Simulation summary

Within DFT-r2SCAN, rhombohedral Th₄Si₃Te₂ (R3̄m, #166) is found to have a rigidity modulus of 42 GPa and a Young's modulus (Y) of 108 GPa.

Within DFT-r2SCAN, trigonal Sr₄Cu₄Cd (P3̄m1, #164) is found to have a net magnetic moment μ of 0.00 μB per atom.

Within r2SCAN+rVV10 with independent particles and HSE06's gap, Cs2CdGe4 (Imm2) (gap: HSE06, wavelength: 1550, thickness: 500) is found to have a high-frequency dielectric constant ε_∞ in the independent-particle approximation of 7.39.

Within DFT-PBEsol, rhombohedral Ba₂PbHfO₆ (R3̄, #148) is found to have a calculated E_gap of 2.35 eV.